Computed values

| Formula | System | Functional | Remark | Energy of solution per Ga ion, β-Ga$_2$O$_3$ taken up, monoclinic HfO$_2$ given off [eV per Ga] |
|---|---|---|---|---|
| unsupported (001) nanosheet comprising 6 cationic layers of m-Hf$_{0.5}$Zr$_{0.5}$O$_2$ (P21/c) | Hf and Zr in alternate planes, 2×1 cell, bare, doped with 2 Ga for Hf and 1 O vacancy per 53 Å² cell, dopants in the middle layers | LDA on r2SCAN+rVV10 geometries | not checked against measurements; the doped film is only metastable | 0.888 |